Computed values

Crystal, System, Functional, "Local magnetic moment on the Co atom in charge state -2, within its PAW sphere [μ_B]"
GaP, Co(Ga), DFT (r2SCAN), 1.65